Simulation summary

HfPbSi₂O₈ [No. 47] was studied in PBE, where its directional harmonic mean hole mass ⟨1/m_h*⟩⁻¹ equals 2.195 mₑ. Within PBE, a free-standing 2D crystal of SbNbC₂ (+2.4% in-plane uniaxial strain perpendicular to the shortest lattice vector) is found to have an average electron effective mass of 0.27 mₑ. Within PBE, Y5InN6 [C2/m] is found to have a directional harmonic mean hole mass ⟨1/m_h*⟩⁻¹ of 0.516 mₑ. C11b NbSi₂ [No. 139] was studied in PBE (remark: without LO-TO splitting), where its maximum zone-center phonon frequency (no LO-TO splitting) equals 327 cm-1. Within PBEsol, Ti₂V₂AlN₃ [No. 186] (under 4 GPa) is found to have an electronic DOS in a window of about ±0.4 eV centered on the Fermi energy of 0.552 states/eV per atom. Within r2SCAN, Pd3In [Pm-3m] is found to have a compression modulus of 160 GPa. PbSi₂N₄ [No. 9] was studied in r2SCAN, where its average electron effective mass equals 0.25 mₑ. Within LDA, InBAs₂ [No. 160] (same cell size and shape as InBP₂) is found to have an electronic DOS in a window of about ±0.2 eV centered on the Fermi energy of 0.190 states/eV per atom and an average Fermi velocity of 4.798 10⁵ m/s. CuZnO₂ [No. 115] was studied in optB88-vdW (remark: doubtful), where its cell volume per atom equals 12.0 Å3/atom. CoNiSi₂ [No. 25] was studied in PBE, where its cell volume per atom equals 11.5 Å3/atom. NaSbBr₂Cl₂ [No. 6] (+2% biaxial strain parallel to (100)) was studied in PBE+D3(BJ), where its strain energy E_s equals 2.120 meV atom⁻¹ and its mean in-plane normal stress in the tension-positive convention equals 0.593 GPa. Pb₂SeTe [No. 12] (ordered, space group P2/m, 50% unlike pairs) was studied in PBEsol, where its E − E(R3̄m ordering) equals 0.000 meV atom⁻¹.